r2SCAN meta-GGA run on AlGaFe6 (P4/mmm, No. 123) finished: Re ε_r at 633 nm wavelength = -15, optical dielectric constant (imaginary part, 633 nm) = 28
r²SCAN+rVV10 run on Bi2Y2Cs2S (I4/mmm, No. 139) finished: Re ε_r at 633 nm wavelength = 7.4, optical dielectric constant (imaginary part, 633 nm) = 6.9
r2SCAN meta-GGA run on SnRh3CaGe (P-6m2, No. 187) finished: Re ε_r at 633 nm wavelength = -9.2, optical dielectric constant (imaginary part, 633 nm) = 17
r2SCAN meta-GGA run on Ga2Ti6As (P-62m, No. 189) finished: Re ε_r at 633 nm wavelength = -0.77, optical dielectric constant (imaginary part, 633 nm) = 17